DFT results

Q: What does ωB97M-V/SMD//B3LYP-D4 give for the second intermediate in the aqueous cleavage of the Si-Si bond of SiH3-SiH3 (a cluster model of silicon) by OH⁻ (no further explicit waters, etchant at 1 mol/L, associative path; at this point: with the bond broken and a new group on the center)?
A: The q_IAO(central Si) is 1.02 e, the q_IAO(leaving Si) is -0.28 e and the WBI(Si–O, new bond) is 0.78.

Task: estimate the ωB97M-V/SMD//B3LYP-D4 result for the second intermediate in the aqueous cleavage of the Si-Ge bond of SiH2(GeH3)-GeH3 (a cluster model of SiGe) by OH⁻ (no further explicit waters, etchant at 1 mol/L, associative path; at this point: with the bond broken and a new group on the center).
Answer: q_IAO(central Si) 0.90 e, q_IAO(leaving Ge) -0.40 e and WBI(Si–O, new bond) 0.77

Q: What does ωB97M-V/SMD//B3LYP-D4 give for the second transition state in the aqueous cleavage of the Si-Si bond of SiH2-Si on an edge of a ten-atom cage cut from silicon and capped with H, as on a (100) face (a cluster model of silicon) by water (helped by NH3) (3 further explicit waters, etchant at 1 mol/L, direct path with no adduct; at this point: H transfer)?
A: The q_IAO(central Si) is 0.87 e and the q_IAO(leaving Si) is -0.18 e.

Q: What does ωB97M-V/SMD//B3LYP-D4 give for the second intermediate in the aqueous cleavage of the Si-H bond of Si(SiH3)3-H (a cluster model of silicon) by OH⁻ (2 further explicit waters, etchant at 1 mol/L, associative path; at this point: with the bond broken and a new group on the center)?
A: The q_IAO(central Si) is 0.53 e, the q_IAO(leaving H) is -0.50 e and the WBI(Si–O, new bond) is 0.79.